1. monoclinic Ag3PdF6 (space group #14): r2SCAN bulk modulus 64 GPa
2. Au4Si (space group Im-3m): r2SCAN nearest neighbours (Au–Si) 2.50 Å
3. Rb2CuPS4 (space group Fddd): r2SCAN+rVV10 shifted to the HSE06 gap onset of direct absorption at 1 per μm 3.02 eV, theoretical onset above band gap 0.20 eV, onset of direct absorption at 10 per μm 4.20 eV, direct absorption at 589 nm 0.00 per μm, efficiency of an ideal solar cell 0.5 μm thick by direct absorption 4.3 %
4. orthorhombic TiRhIrPt (space group #47): r2SCAN theoretical band gap with spin-orbit coupling 0.00 eV
5. monoclinic HfZrS6 (space group #6): r2SCAN+rVV10 electron mass within layers 0.52 m_e, electron density of states mass 1.5 m_e, effective density of conduction states at 300 K 4.4e+19 per cm³, distance to the next conduction band 0.56 eV, hole mass 0.93 m_e, hole mass within layers 0.66 m_e
6. orthorhombic Sr2GaZrS5 (space group #36): r2SCAN bulk modulus 52 GPa
7. L21 Ru2TiSi: r2SCAN mean Bader basin volume (Ru) 16.4 Å³, mean Bader basin volume (Ti) 8.4 Å³, mean Bader basin volume (Si) 11.7 Å³
8. tetragonal LiTlI4 (space group #82): r2SCAN+rVV10 volume 39.9 Å³/atom
9. C7H14N4O3 (space group P-1): HSE06 theoretical least direct gap 4.36 eV, theoretical band gap with spin-orbit coupling 4.34 eV
10. Cu2HgI3Br (space group Cm): r2SCAN+rVV10 shifted to the HSE06 gap refractive index at long wavelengths 2.39, electronic permittivity 5.73, refractive index at 589 nm 2.69, birefringence at long wavelengths 0.124, birefringence at 589 nm 0.261, onset of direct absorption at 1 per μm 1.73 eV
11. monoclinic Au6ZnSn (space group #12): r2SCAN colour CIELAB (L*) 87, colour CIELAB (a*) 0.00, colour CIELAB (b*) 10, colour CIELAB (C*) 10
12. monoclinic TeOF2 (space group #4): r2SCAN + spin-orbit coupling valence spin splitting 6 meV, valence spin splitting coefficient α 0.07 eV Å, conduction spin splitting 90 meV, conduction spin splitting coefficient α 0.38 eV Å